Computed values

Formula; Case; Method; Remark; Energy of substitutional Bi relative to the lowest-energy Bi configuration there [eV]; Relative stability of the Bi_Cu–V_Cu pair (energy above the most stable Bi state there) [eV]
diffusion of Bi along the Cu(111)–Ru(0001) coincidence boundary; matched at 13:12 surface cells, rotated by 16.1°, Ru strained by -2.7% and -2.7%; r2SCAN meta-GGA; "this method missed its lab check; an idealized interface"; 0.00; 0.17